{"compound": "RuO(C₆H₆)* → Ru(C₆H₆)* + O* on Ru(101̄5)", "method": "harmonic transition-state theory on optB88-vdW//rev-vdW-DF2", "remark": "the same calculation in rev-vdW-DF2 missed its lab check on barriers; a bond is so stretched that an adsorbate may be little more than its pieces; the barrier may be too low, as DFT didn't follow the whole path", "log10 of the forward rate constant in s⁻¹ at 200 °C": 10.9, "log10 of the forward rate constant in s⁻¹ at 300 °C": 11.3, "log10 of the forward rate constant in s⁻¹ at 400 °C": 11.6}